{"formula": "amorphous InGaZnO4 (cooled at 270 K/ps)", "case": "O atom (bonded to 2 In and 1 Ga; 2.59 Å from the defect) at interstitial H (charge -1; as a hydroxyl; nearest metals Ga at 2.4 Å, In at 2.5 Å, Zn at 2.5 Å, In at 2.8 Å and In at 2.8 Å)", "xc": "HSE06 on r2SCAN geometries", "remark": "such values missed their lab check; a learned potential made the glass; metals trap two of the electrons, and in HSE06 such forms are almost never as stable as charge +1; includes a lasting rearrangement of the glass", "quadrupole coupling C_Q of ¹⁷O [MHz]": 5.17}